First-principles data

Crystal, Space group, System, Theory, Result
Ta2Co9Si, P-3m1, -, r2SCAN, volume 11 A^3/atom
manganese orthosilicate, "I-42d, tetragonal", -, HSE06, mean AM spin splitting at the HSE06 level 0.029 eV
gold(I) sulfide, "P4/nmm, tetragonal", without spin polarization, r²SCAN+rVV10, formation energy 0.1 eV/atom
TaVPt6, "P4/mmm, tetragonal", -, r2SCAN, mass per unit volume 19.13 g/cm3; energy above the convex hull of competing phases 11 meV atom⁻¹; cohesion energy 6.47 eV/atom; Fermi-level density of states 0.55 per eV per atom
BeNb3O6, Cmc21, -, r2SCAN, K_0 154 GPa
FeCr3O8(100), "Cmmm, orthorhombic", -, r2SCAN, specific surface energy 0.8 J/m^2
Co2Ni4Si3, "Pnma, orthorhombic", -, r2SCAN, K_0 214 GPa
Li4FeRh5O11, "P63/mmc, hexagonal", -, r²SCAN+U, volume 10 A^3/atom